First-principles data

At the r2SCAN molecular dynamics level, the recoil ejection of Ge from the surface of chlorine-terminated germanium (100) in the 2×1 reconstruction (one Cl at each end of every dimer) (Ge kicked along the outward surface normal with 10.42 eV, bonded by 4 Ge-Ge bonds, 3.28 Å beneath the topmost atom, 1.28 nm² supercell, T = 0 K, single trajectory) shows an increase in potential energy at t = 283.16 fs of 8.21 eV.
At the r2SCAN molecular dynamics level, one impact of a neutral 15 eV Ar atom on freestanding graphene (projectile launched perpendicular to the surface, aimed to miss one top-layer carbon atom by 1.10 Å and another by 1.11 Å, 0 K target, depths taken from the highest host atom, negative above it) (remark: one trajectory, not a mean) shows an increase in potential energy at t = 1.3 fs of -0.02 eV, an increase in potential energy at t = 9 fs of 0.35 eV, an increase in potential energy at t = 16.9 fs of 3.03 eV, an increase in potential energy at t = 27.2 fs of 9.28 eV, an increase in potential energy at t = 29.7 fs of 9.46 eV and an increase in potential energy at t = 63.5 fs of 6.80 eV.
At the r2SCAN molecular dynamics level, the recoil ejection of Al from the surface of AlN(0001) at an F coverage of 3/4 relative to the outermost Al atoms (outward normal kick of 18.23 eV, Al site with 3 Al-N and 2 Al-F bonds to the surface, 1.69 Å down from the uppermost atom, 1.00 nm² surface cell at 0 K, one trajectory) shows an increase in potential energy at t = 41.78 fs of 10.61 eV, an increase in potential energy at t = 48.82 fs of 11.48 eV, an increase in potential energy at t = 58.16 fs of 12.01 eV, an increase in potential energy at t = 68.61 fs of 12.42 eV and an increase in potential energy at t = 80 fs of 12.90 eV.
According to r2SCAN molecular dynamics, one impact of a neutral 50 eV Ar atom on amorphous SiO2 covered with Si-CH3 at 4.1 per 100 Å² (0° incidence, line of flight 0.98 Å from a H atom sitting 1.2 Å above the top and 1.54 Å from another H atom sitting 1.4 Å above the top, T_slab = 0 K, depths below the topmost host atom (negative above)) (remark: the total energy wasn't well conserved; one trajectory, not a mean; a learned potential made the glass) has an increase in potential energy at t = 310.5 fs of 15.21 eV.
According to r2SCAN molecular dynamics, the recoil ejection of Cl from the surface of H-covered Si(110) (one H on each first-layer Si) after incorporating 2.4 HCl units per nm² of surface (Cl atom 1.01 Å below the topmost atom, with 1 Cl-Si bond to the surface, 9.322 eV recoil along the outward surface normal, 1.25 nm² cell, 0 K, single trajectory) has an increase in potential energy at t = 7.6 fs of 0.22 eV, an increase in potential energy at t = 15.4 fs of 0.79 eV, an increase in potential energy at t = 22.2 fs of 1.45 eV, an increase in potential energy at t = 30.88 fs of 2.30 eV, an increase in potential energy at t = 40.28 fs of 3.01 eV and an increase in potential energy at t = 50.56 fs of 3.74 eV.
According to r2SCAN molecular dynamics, the recoil ejection of N from the surface of TiN(111), with a full layer of F in the places of the next N (individual trajectory of nitrogen recoiling perpendicularly outward from 2.45 Å below the slab's highest atom, initial kinetic energy 17.59 eV, 6 N–Ti bonds to the surface, 0 K, 0.93 nm² cell) has an increase in potential energy at t = 37.02 fs of 11.71 eV, an increase in potential energy at t = 48.81 fs of 12.92 eV, an increase in potential energy at t = 60.76 fs of 15.01 eV and an increase in potential energy at t = 77.08 fs of 14.53 eV.
At the r2SCAN molecular dynamics level, the recoil ejection of Cl from the surface of initially bare amorphous InGaZnO4, then with 1.7 HCl per nm² added (Cl atom 0.61 Å below the topmost atom, with 1 Cl-Ga bond to the surface, 5.158 eV recoil along the outward surface normal, 1.16 nm² cell, 0 K, single trajectory) (remark: a learned potential made the glass) shows an increase in potential energy at t = 115.3 fs of 4.06 eV.
According to r2SCAN molecular dynamics, one impact of a neutral 35 eV Ar atom on single WSe2 sheet (at normal incidence onto a 0 K slab, trajectory passing 0.51 Å from Se at the top and 1.48 Å from W 1.7 Å lower, depths measured from the host's highest atom, positive downward, negative above) (remark: one trajectory, not a mean) has an increase in potential energy at t = 671.8 fs of 12.02 eV.
At the r2SCAN molecular dynamics level, the recoil ejection of MoF from the surface of clean Mo(100) surface after addition of 7.6 F/nm² (single trajectory, E_recoil = 8.575 eV, whole-group kick of MoF (shared ligands counted) outward along the normal, 9 Mo-Mo + 1 Mo-F + 1 F-Mo anchoring bonds, Mo depth 1.52 Å below the highest atom, 0.79 nm² cell at 0 K) shows an increase in potential energy at t = 15.12 fs of 1.75 eV, an increase in potential energy at t = 32.21 fs of 3.15 eV, an increase in potential energy at t = 51.55 fs of 4.69 eV, an increase in potential energy at t = 74.42 fs of 5.34 eV, an increase in potential energy at t = 100.57 fs of 5.95 eV and an increase in potential energy at t = 129.99 fs of 6.44 eV.
At the r2SCAN molecular dynamics level, one impact of a neutral 25 eV Ar atom on hydroxylated m-HfO2 (001) bearing 7.6 bridge-bonded OH groups per nm² (incident along the normal, aimed at a point 0.1 Å from the highest Hf atom, on a line that passes 1.83 Å from O at the top and 1.78 Å from O 0.3 Å below the top, slab at 0 K, depths below the host's highest atom, negative above it) (remark: one trajectory, not a mean) shows an increase in potential energy at t = 1.2 fs of -0.03 eV, an increase in potential energy at t = 7.1 fs of -0.01 eV, an increase in potential energy at t = 13 fs of 0.31 eV, an increase in potential energy at t = 18.9 fs of 1.90 eV, an increase in potential energy at t = 26.3 fs of 11.39 eV and an increase in potential energy at t = 30.5 fs of 19.52 eV.
According to r2SCAN molecular dynamics, the recoil ejection of F from the surface of rearranged form of fluorinated β-Ga2O3(010), with terminal F and bridging F (individual trajectory of fluorine recoiling perpendicularly outward from 0.31 Å below the slab's highest atom, initial kinetic energy 6.866 eV, 2 F–Ga bonds to the surface, 0 K, 1.37 nm² cell) has an increase in potential energy at t = 6.65 fs of 1.26 eV, an increase in potential energy at t = 14.44 fs of 3.19 eV, an increase in potential energy at t = 22.54 fs of 4.51 eV, an increase in potential energy at t = 35.24 fs of 5.51 eV, an increase in potential energy at t = 51.75 fs of 5.95 eV and an increase in potential energy at t = 69.75 fs of 6.22 eV.
At the r2SCAN molecular dynamics level, the recoil ejection of W from the surface of bare WC(0001), ending in W (single recoil event of 13.21 eV, outermost W knocked outward at 0° to the surface normal, 3 W-C bonds to the substrate, 0.88 nm² supercell at 0 K) shows an increase in potential energy at t = 15.29 fs of 2.51 eV, an increase in potential energy at t = 30.88 fs of 5.60 eV, an increase in potential energy at t = 49.08 fs of 6.54 eV, an increase in potential energy at t = 72.47 fs of 8.25 eV, an increase in potential energy at t = 98.46 fs of 9.86 eV and an increase in potential energy at t = 129.66 fs of 11.04 eV.
According to r2SCAN molecular dynamics, the recoil ejection of F from the surface of fluorinated monoclinic ZrO2(-111) surface with 18.0 F atoms per nm² (individual trajectory of fluorine recoiling perpendicularly outward from 0.86 Å below the slab's highest atom, initial kinetic energy 8.146 eV, 2 F–Zr bonds to the surface, 0 K, 1.33 nm² cell) has an increase in potential energy at t = 65.6 fs of 6.20 eV.
At the r2SCAN molecular dynamics level, the recoil ejection of AlF from the surface of reconstructed a-Al2O3 surface with F (single trajectory, E_recoil = 20.1 eV, AlF with its bridging ligands kicked collectively along the outward normal, 3 Al–O + 1 F–Al bonds to the surface, Al depth 2.74 Å below the top atom, cell area 1.11 nm², 0 K) (remark: a learned potential made the glass) shows an increase in potential energy at t = 57.46 fs of 11.56 eV, an increase in potential energy at t = 72.03 fs of 13.43 eV, an increase in potential energy at t = 97.56 fs of 13.18 eV and an increase in potential energy at t = 132.38 fs of 12.63 eV.
At the r2SCAN molecular dynamics level, the recoil ejection of GeH from the surface of hydrogen-terminated Si0.5Ge0.5 (100) in the 2×1 reconstruction with singly capped dimer atoms (9.832 eV center-of-mass recoil of GeH along the outward normal, with its Ge atom 1.49 Å below the highest atom and 3 Ge-Si bonds to the substrate, cell area 1.22 nm², T = 0 K, one trajectory) shows an increase in potential energy at t = 10.2 fs of 0.85 eV, an increase in potential energy at t = 21.53 fs of 2.62 eV, an increase in potential energy at t = 34.14 fs of 4.51 eV, an increase in potential energy at t = 49.46 fs of 5.58 eV, an increase in potential energy at t = 67.21 fs of 5.60 eV and an increase in potential energy at t = 87.93 fs of 6.45 eV.
According to r2SCAN molecular dynamics, the recoil ejection of SiCl from the surface of rearranged form of amorphous Si3N4 with NH2 and NH, then modified (added HCl: 0.9 per nm²) (kick along the outward normal to the group SiCl as a whole, which has 3 Si-N bonds to the surface and whose Si lies 2.31 Å below the highest atom, 1.16 nm² cell at 0 K, one trajectory after a recoil of 31.97 eV) (remark: a learned potential made the glass) has an increase in potential energy at t = 5.5 fs of 2.55 eV, an increase in potential energy at t = 11.09 fs of 6.45 eV, an increase in potential energy at t = 16.8 fs of 9.03 eV, an increase in potential energy at t = 23.55 fs of 10.79 eV, an increase in potential energy at t = 30.45 fs of 12.26 eV and an increase in potential energy at t = 37.57 fs of 13.82 eV.